DFT results

Crystal & Symmetry & Theory & E(VB) − E(VB−1) [eV] \\
\hline
Ca2NbN3 & C2/c & r2SCAN & 0.77 \\